Relaxed structures from a DFT study of the reaction HCOOH* → CHOH* + O* on Ru(10-15) precovered with 8.9 CO per nm²

They can include metastable forms and reference structures, such as a clean host or a free molecule. Learned potentials proposed many of the starting structures, and made any amorphous part.

A slab (C12O12Ru80), relaxed in rev-vdW-DF2 with the first 40 atoms held:
104
Lattice="12.5651 0 0 -1.1695 10.7792 0 0 0 22.5" pbc="T T F"
Ru 6.883 0.747 6
Ru 6.591 3.442 6
Ru 6.299 6.136 6
Ru 6.006 8.831 6
Ru 0.308 0.034 6.134
Ru 0.016 2.728 6.134
Ru -0.276 5.423 6.134
Ru -0.569 8.118 6.134
Ru 4.544 1.856 6.804
Ru 4.252 4.551 6.804
Ru 3.96 7.246 6.804
Ru 3.667 9.941 6.804
Ru 10.535 1.143 6.937
Ru 10.242 3.838 6.937
Ru 9.95 6.533 6.937
Ru 9.657 9.227 6.937
Ru 2.498 0.271 7.607
Ru 2.205 2.966 7.607
Ru 1.913 5.661 7.607
Ru 1.621 8.355 7.607
Ru 8.196 2.252 7.741
Ru 7.903 4.947 7.741
Ru 7.611 7.642 7.741
Ru 7.318 10.337 7.741
Ru 0.159 1.381 8.411
Ru -0.134 4.075 8.411
Ru -0.426 6.77 8.411
Ru -0.718 9.465 8.411
Ru 6.149 0.667 8.544
Ru 5.857 3.362 8.544
Ru 5.564 6.057 8.544
Ru 5.272 8.752 8.544
Ru 10.385 2.49 9.214
Ru 10.092 5.185 9.214
Ru 9.8 7.88 9.214
Ru 9.508 10.574 9.214
Ru 3.81 1.777 9.348
Ru 3.518 4.471 9.348
Ru 3.225 7.166 9.348
Ru 2.933 9.861 9.348
Ru 8.341 0.909 9.988
Ru 8.052 3.6 10
Ru 7.751 6.285 9.986
Ru 7.444 8.991 9.991
Ru 1.764 0.194 10.134
Ru 1.474 2.88 10.123
Ru 1.18 5.576 10.104
Ru 0.885 8.275 10.123
Ru 5.987 2.02 10.776
Ru 5.7 4.699 10.768
Ru 5.4 7.41 10.796
Ru 5.123 10.091 10.791
Ru 11.977 1.292 10.922
Ru 11.68 3.995 10.937
Ru 11.389 6.69 10.903
Ru 11.107 9.39 10.904
Ru 3.923 0.442 11.576
Ru 3.646 3.104 11.643
Ru 3.338 5.824 11.589
Ru 9.643 2.407 11.71
Ru 9.344 5.102 11.708
Ru 9.061 7.773 11.658
Ru 3.045 8.5 11.69
Ru 8.782 10.493 11.688
Ru 1.559 1.518 12.332
Ru 1.31 4.182 12.441
Ru 0.985 6.876 12.404
Ru 0.632 9.628 12.377
Ru 7.626 0.865 12.522
Ru 7.306 3.516 12.46
Ru 7.026 6.198 12.529
Ru 6.777 8.906 12.511
Ru 11.838 2.595 13.111
Ru 10.909 10.745 13.109
Ru 11.508 5.277 13.157
Ru 11.128 8.028 13.206
Ru 5.304 1.991 13.334
Ru 5.002 4.613 13.33
Ru 4.755 7.333 13.369
C 9.319 9.143 13.366
Ru 4.45 10.029 13.384
C 2.559 9.534 13.559
O 8.33 9.079 14.147
C 1.794 3.748 14.236
C 8.329 1.024 14.288
C 7.719 6.151 14.308
C 1.316 6.753 14.281
O 1.612 9.593 14.339
C 10.868 4.182 14.599
C 5.802 3.378 14.776
C 5.335 8.734 14.779
C 5.249 0.574 14.888
C 4.635 5.944 14.858
C 11.052 7.546 15.046
O 2.065 3.513 15.337
O 8.725 1.107 15.366
O 8.094 6.119 15.396
O 1.52 6.699 15.416
O 10.407 3.762 15.586
O 6.275 3.427 15.851
O 5.806 8.783 15.851
O 4.964 0.625 16.021
O 4.379 5.909 16.001
O 10.955 7.335 16.176
